First-principles data

LAK on r2SCAN geometries gives an In atom (bonded to 6 O at 2.12 to 2.52 Å) in indium gallium oxide (amorphous, 3 In per 1 Ga) (pristine structure from quench run 5) (remark: such values missed their lab check, which had only other elements; a learned potential made the glass) a quadrupole coupling C_Q of ¹¹⁵In of 269 MHz.
r2SCAN with semicore states predicts that an In atom (bonded to 5 O at 2.04 to 2.31 Å) in indium gallium oxide (amorphous, 2 In per 1 Ga) (pristine structure from quench run 3) (remark: such values missed their lab check, which had only other elements; a learned potential made the glass) has a quadrupole coupling C_Q of ¹¹⁵In of 191 MHz.
LAK on r2SCAN geometries gives an In atom (bonded to 6 O at 2.12 to 2.29 Å) in amorphous In2O3 (a-In2O3) (pristine structure from quench run 6) (remark: such values missed their lab check, which had only other elements; a learned potential made the glass; the sign means little, as η is near 1) a quadrupole coupling C_Q of ¹¹⁵In of 153 MHz.
r²SCAN gives an In atom (bonded to 6 O; 3.80 Å from the defect) at interstitial H (charge -1; as H on metal; nearest metals In at 1.8 Å, In at 1.9 Å, Zn at 2.6 Å, In at 3.2 Å and Zn at 3.5 Å) in indium zinc oxide (amorphous, 2 In per 1 Zn) (remark: such values missed their lab check, which had only other elements; a learned potential made the glass; usually not the lowest form at this charge) a quadrupole coupling C_Q of ¹¹⁵In of 166 MHz and a field-gradient asymmetry η of 0.84.
HSE06 on r2SCAN geometries predicts that an In atom (bonded to 5 O; 3.41 Å from the defect) at an O vacancy (charge +2; the missing O was bonded to 3 In; nearest metals In at 2.2 Å, In at 2.4 Å, In at 2.7 Å, Zn at 2.9 Å and In at 3.4 Å) in amorphous In-Zn oxide (In:Zn = 5:1) (remark: such values missed their lab check, which had only other elements; a learned potential made the glass) has a quadrupole coupling C_Q of ¹¹⁵In of 96 MHz.
r2SCAN with semicore states predicts that an In atom (bonded to 5 O at 2.06 to 2.18 Å) in a-InGaZnO (In:Ga:Zn = 2:3:1) (pristine structure from quench run 7) (remark: such values missed their lab check, which had only other elements; a learned potential made the glass) has a quadrupole coupling C_Q of ¹¹⁵In of 117 MHz.